DFT results

Mg2AgGaSeO3 (space group Cm, no. 8) | r²SCAN | average O-site bond length (4 nearest neighbors): 2.085 angstrom
Ag2CdGeO3Se (space group Cm, no. 8) | r²SCAN | average O-site bond length (4 nearest neighbors): 2.201 angstrom